First-principles data

According to harmonic transition-state theory on optB88-vdW//rev-vdW-DF2, the reaction N(CH3)3* → CH3N(CH2)CH3* + H* on Cu(111) (remark: the same calculation in rev-vdW-DF2 missed its lab check on barriers) has a log10 kf(200 °C) in s⁻¹ of 2.5, a log10 kf(300 °C) in s⁻¹ of 4.4, a log10 kf(400 °C) in s⁻¹ of 5.8, a log10 of the reverse rate constant in s⁻¹ at 300 °C, per site at unit coverages of 9.6 and a log10 of the fraction of gas-phase collisions with the surface that lead to reaction at 300 °C of -4.7.
According to harmonic transition-state theory on RPBE//rev-vdW-DF2, the elementary step MoF5* + SiH3* → MoF4* + SiH3F* on Si-terminated tetragonal MoSi2(112) (remark: no saddle, as the path falls straight to the products; further bonds break past the saddle) has a 200 °C forward rate constant per site at unit coverages, log10(k/s⁻¹) of 4.6, a 300 °C forward rate constant per site at unit coverages, log10(k/s⁻¹) of 5.8, a 400 °C forward rate constant per site at unit coverages, log10(k/s⁻¹) of 6.7 and a log10 of the reverse rate constant in s⁻¹ at 300 °C, per site at unit coverages of 5.6.
According to harmonic transition-state theory on RPBE//rev-vdW-DF2, the reaction Mo((CH3)3CN)2(C2H4)Cl* → Mo((CH3)3CN)2Cl* + C2H4* on Mo(110) has a log10 kf(200 °C) in s⁻¹ of 12.3, a log10 kf(300 °C) in s⁻¹ of 12.5, a log10 kf(400 °C) in s⁻¹ of 12.7 and a log10 of the reverse rate constant in s⁻¹ at 300 °C, per site at unit coverages of 8.4.
According to harmonic transition-state theory on RPBE//rev-vdW-DF2, CH3Cl* → CH3* + Cl* on the Si/Ti-terminated C54-TiSi2(131) surface (lattice parameters a < b < c) has a log10 kf(200 °C) in s⁻¹ of 8.6, a log10 kf(300 °C) in s⁻¹ of 9.6, a log10 kf(400 °C) in s⁻¹ of 10.2, a log10 of the reverse rate constant in s⁻¹ at 300 °C, per site at unit coverages of -4.9 and a log10 of the fraction of gas-phase collisions with the surface that lead to reaction at 300 °C of -2.9.
At the harmonic transition-state theory on rev-vdW-DF2 level, the reaction AlH(iPr-amd)* → AlH* + iPr-amd* on Al-terminated θ-CuAl2(001) (iPr-amd: N,N'-diisopropylacetamidinate) (remark: this method missed its lab check on barriers; the saddle has no imaginary mode on a rigid slab) shows a log10 kf(200 °C) in s⁻¹ of 1.6, a log10 kf(300 °C) in s⁻¹ of 3.7, a log10 kf(400 °C) in s⁻¹ of 5.1 and a log10 of the reverse rate constant in s⁻¹ at 300 °C, per site at unit coverages of 2.5.
According to harmonic transition-state theory on RPBE//rev-vdW-DF2, the reaction Ru(MeCp)2* → Ru(MeCp)* + (MeCp)* on Ru(0001) (remark: the saddle is mainly another motion than the bond's breaking; the reactant is unbound in this method, so this means little) has a log10 kf(200 °C) in s⁻¹ of -1.4, a log10 kf(300 °C) in s⁻¹ of 1.1 and a log10 kf(400 °C) in s⁻¹ of 2.9.
According to harmonic transition-state theory on optB88-vdW//rev-vdW-DF2, the reaction CHNH2* → CHNH* + H* on Ni/Si-terminated NiSi(010) (axes b < a < c) (remark: the same calculation in rev-vdW-DF2 missed its lab check on barriers) has a log10 kf(200 °C) in s⁻¹ of 5.5, a log10 kf(300 °C) in s⁻¹ of 6.9, a log10 kf(400 °C) in s⁻¹ of 7.8 and a log10 of the reverse rate constant in s⁻¹ at 300 °C, per site at unit coverages of 3.5.
According to harmonic transition-state theory on r²SCAN+rVV10//rev-vdW-DF2, the reaction CHCHNH* → CHCHN* + H* on Si-terminated NiSi2(111) (remark: the same calculation in rev-vdW-DF2 missed its lab check on barriers) has a log10 kf(200 °C) in s⁻¹ of 1.5, a log10 kf(300 °C) in s⁻¹ of 3.5, a log10 kf(400 °C) in s⁻¹ of 4.8 and a log10 of the reverse rate constant in s⁻¹ at 300 °C, per site at unit coverages of 7.7.